formula & space group & theory & modulus of rigidity [GPa] & E [GPa] \\
\hline
MoRh8 & P-6m2 & r2SCAN & 121 & 319 \\
CaNiO2 & C2/c & r2SCAN+U & 86 & 216 \\
Re2Ru3Ir7 & Amm2 & r2SCAN & 197 & 505 \\
Mn2Hf(CN2)N2 & P2/c, monoclinic & r2SCAN & 52 & 140 \\
Na3Li2Fe3Zr4O15 & P-62m, hexagonal & r2SCAN & 37 & 98 \\
NaRuO3 & R-3 & r2SCAN & 38 & 100 \\
Hf2Mn3Al intermetallic & P63/mmc, hexagonal & r2SCAN & 89 & 204 \\
lutetium vanadium nitride (LuVN2) & R-3m, rhombohedral & r2SCAN & 159 & 382 \\
CsGa3Te8Cl12 & P1, triclinic & r2SCAN+rVV10 & 3 & 9 \\
Al2Ge2O7 & P-1 & r2SCAN & 138 & 347 \\
rhodium titanium nitride (RhTi4N3) & P63/mmc, hexagonal & r2SCAN & 85.6 & 231 \\
MnV4O5 & C2/m & r2SCAN+U & 96 & 244 \\
magnesium vanadium oxide (Mg5VO6) & P4/mmm, tetragonal & r2SCAN+U & 130 & 311 \\
yttrium scandium aluminum oxide (YScAl2O6) & Pmn21, orthorhombic & r2SCAN & 126 & 317 \\
magnesium vanadium oxide (Mg2V3O8) & P63mc, hexagonal & r2SCAN+U & 69 & 181 \\
nickel zinc hydride (Ni2Zn2H) & Cmce, orthorhombic & r2SCAN & 33.1 & 92.7 \\